- (0001)-oriented wurtzite AlN between short-circuited titanium-terminated TiN(111) electrodes, 8 cation planes thick, rock-salt TiN strained to fit the film, abrupt single-domain model, with 2/3 N added for each outermost cation at its top interface, at the bottom electrode: PBEsol on r²SCAN+rVV10 geometries (remark: the same calculation in r2SCAN+rVV10 missed its lab check; an electrode reconstructed; includes any change in the interface's bonding) change in the electron barrier on polarization switching (pointing away from the electrode minus toward it) -0.30 eV
- shorted ferroelectric capacitor with P4mm PbZr0.5Ti0.5O3(001) meeting the terminal Rh plane of RhAl(001) at both interfaces, 16 cation planes thick, ending in (Zr,Ti)O2 below and PbO above, ordered alloy, CsCl-type RhAl strained to fit the film, abrupt single-domain model, at the bottom electrode: TASK on r²SCAN+rVV10 geometries (remark: the same calculation in r2SCAN+rVV10 missed its lab check; the electrode is strained by up to 5.2%; a band edge is near the Fermi level in r2SCAN+rVV10, so carriers may spill into the film; includes any change in the interface's bonding) change in the electron barrier on polarization switching (pointing away from the electrode minus toward it) 1.69 eV
- zero-bias junction of FE Hf0.5Zr0.5O2(001) (Pca2_1) with Ta-terminated TaN(111) on both sides, 8 cation planes thick, ordered alloy, rock-salt TaN strained to fit the film, abrupt single-domain model, polarization counted from cubic fluorite, with 1/2 H added for each outermost cation at its top interface, at the top electrode: TASK on r²SCAN+rVV10 geometries (remark: the same calculation in r2SCAN+rVV10 missed its lab check; an electrode reconstructed; includes any change in the interface's bonding) change in the electron barrier on polarization switching (pointing away from the electrode minus toward it) 0.06 eV
- short-circuited Ru(0001)/Hf0.5Zr0.5O2(111)/Ru(0001) capacitor with a polar Pca2_1 film, 6 cation planes thick, ordered alloy, hcp Ru strained to fit the film, abrupt single-domain model, polarization counted from cubic fluorite, with W in place of the metal of the electrode's first plane at its top interface, at the bottom electrode: PBEsol on r²SCAN+rVV10 geometries (remark: the same calculation in r2SCAN+rVV10 missed its lab check; includes any change in the interface's bonding) change in the electron barrier on polarization switching (pointing away from the electrode minus toward it) -0.26 eV
- (0001)-oriented wurtzite Ga0.67Sc0.33N between short-circuited carbon-terminated TiC(111) electrodes, t = 8 cation layers, cation-ordered alloy (minority species in zigzag chains), TiC (B1) strained to lattice-match the film, monodomain state: r²SCAN+rVV10 (remark: this method missed its lab check; the electrode is strained by up to 6.3%; an electrode reconstructed; an interface reacted; includes any change in the interface's bonding) change in the electron barrier on polarization switching (pointing away from the electrode minus toward it) -0.18 eV, effective screening length -0.007 Å
- short-circuited W(110)/Hf0.5Zr0.5O2(001)/W(110) capacitor with a polar Pca2_1 film, 8 cation planes thick, ordered alloy, bcc W strained to fit the film, abrupt single-domain model, polarization counted from cubic fluorite, with 1/2 N added for each outermost cation at its top interface, at the bottom electrode: TASK on r²SCAN+rVV10 geometries (remark: the same calculation in r2SCAN+rVV10 missed its lab check; includes any change in the interface's bonding) change in the electron barrier on polarization switching (pointing away from the electrode minus toward it) -0.54 eV
- TiN(001)/P4mm-PbZr0.5Ti0.5O3(001)/TiN(001) capacitor under short-circuit boundary conditions, 16 cation planes thick, ending in (Zr,Ti)O2 below and PbO above, ordered alloy, rock-salt TiN strained to fit the film, abrupt single-domain model, at the bottom electrode: TASK on r²SCAN+rVV10 geometries (remark: the same calculation in r2SCAN+rVV10 missed its lab check; the electrode is strained by up to 5.5%; sensitive to spin; carriers spilled into the film in r2SCAN+rVV10, so barriers and fields reflect a pinned band edge, not the interface; electrons in the film probably pin an interface's barrier; includes any change in the interface's bonding) change in the electron barrier on polarization switching (pointing away from the electrode minus toward it) 0.73 eV
- slab of hexagonal wurtzite Zn0.67Mg0.33O(0001) in contact on both sides with the N-terminated surface of short-circuited WN(0001) electrodes, single-domain ordered alloy film of 8 cation planes, less abundant cation in zigzag chains, atomically sharp contacts to NiAs-type WN strained to the film: PBEsol on r²SCAN+rVV10 geometries (remark: the same calculation in r2SCAN+rVV10 missed its lab check; an electrode reconstructed; carriers spilled into the film in r2SCAN+rVV10, so barriers and fields reflect a pinned band edge, not the interface; includes any change in the interface's bonding) change in the electron barrier on polarization switching (pointing away from the electrode minus toward it) 0.52 eV